Simulation summary

InGaZnO$_{4}$ in a low-density amorphous state at 5.53 g/cm³, O atom (bonded to 2 In and 2 Ga; 2.81 Å from the defect) at an O vacancy (charge 0; the missing O was bonded to 3 In and 1 Ga; nearest metals In at 1.7 Å, Ga at 1.8 Å, In at 2.4 Å, In at 2.6 Å and Zn at 3.3 Å) by r²SCAN (remark: not checked against measurements; a learned potential made the glass; with the core hole its sign may differ) => initial-state O 1s core-level binding energy shift relative to the O average in the defect-free film 0.49 eV, initial-state O 1s core-level binding energy shift relative to the same atom in the defect-free structure 0.12 eV